{"formula": "bilayer of GaSe-type GaInSe2 (Se-In-Ga-Se from the bottom) on SnSe2 with its upper layer shifted 5/6 of the cell's long diagonal from AbC CbbC stacking", "case": "sites lettered bottom to top, anions in capitals, strained to a common lattice, AbC AccA at 1/3", "xc": "r²SCAN+rVV10", "remark": "not checked against measurements", "energy relative to AbC AccA stacking [meV per unit cell]": 51.15, "interlayer spacing between the facing atomic planes [Å]": 3.580, "electrostatic potential step (vacuum above minus below) [mV]": 284.0}